With B1WC, we obtain for Au substituting for Hg (site 2 of 2) in CdHgTe2 in P3m1 (1 in 8) (remark: doubtful) a net spin magnetisation per cell of 0.000 Bohr magnetons and a maximum local spin moment of 0.000 Bohr magnetons.